Ca2InN in Cmcm, orthorhombic
functional: r2SCAN
electronic density of states near the Fermi level (within about 0.2 eV): 0.284 states/eV per atom